At the r²SCAN+U level, monoclinic B1 Cr1 F5 [C2/c, #15] shows a highest phonon frequency of 1203 cm-1, a highest longitudinal phonon frequency at gamma of 1203 cm-1, a mean phonon frequency of 402 cm-1, a Debye temperature of the mean phonon frequency of 772 K, a widest phonon gap of 168 cm-1 and a zero point energy of 74.8 meV/atom.

At the r²SCAN+rVV10 level, orthorhombic strontium magnesium arsenide Sr2MgAs2 [Cmc21, #36] shows a rms displacement along one axis at 0 K (Sr) of 0.045 Å, a rms displacement along one axis at 0 K (Mg) of 0.058 Å and a rms displacement along one axis at 0 K (As) of 0.044 Å.